DFT results

r2SCAN+rVV10 predicts that the reaction Mo(CO)6 → Mo(CO)5* + CO at a full inhibitor layer of (dimethylamino)dimethyl(octyl)silane (bound by SiMe2(nOct)(NMe2) + H* → SiC10H23* + C2H7N; 2.8 per nm²), less one molecule per cell, on amorphous SiO2 with 4.1 OH per nm² (1.45 nm² cell) (remark: one patch of a glass that a learned potential made; the reference layer relaxed to a lower form; the slab has a lower form) has a q$_{B}$(reacting O, TS) from Bader charge analysis of -1.49 e, a q$_{B}$(reacting Mo, TS) from Bader charge analysis of 1.46 e and a q$_{B}$(reacting C, TS) from Bader charge analysis of 1.16 e.